formula  space group  system  method  result
TiTa$_3$Co$_8$  P3m1  -  MS2  density of states within about 0.4 eV of the Fermi energy 1.206 states/eV per atom
TiV$_2$NbO$_8$  C2/m  under biaxial strain of +2.4% in the (010) plane, other dimensions fixed  DFT (PBEsol)  density of states within about 0.4 eV of the Fermi energy 0.481 states/eV per atom; DOS spin polarization near E$_F$ 91.86 %; maximum site-projected spin moment 1.356 μB
RuCo$_2$NiSi$_8$  P2/m  under biaxial strain of -3.6% in the (100) plane  r2SCAN meta-GGA  density of states within about 0.4 eV of the Fermi energy 0.329 states/eV per atom
HfZr$_5$N$_6$  Cm  under biaxial strain of -2.4% in the (001) plane, other dimensions fixed  DFT (PBEsol)  density of states within about 0.4 eV of the Fermi energy 0.239 states/eV per atom; ΔE vs. the undeformed cell 29.64 meV/atom; direction-averaged in-plane stress σ$_{ip}$ (positive for tension) -17.65 GPa